DFT results

DFT (r2SCAN) gives tetragonal SnTiBa2O6 in P4/mmm ([001] axis strained uniaxially by +0.75%) an average volume per atom of 13.5 Å^3/atom.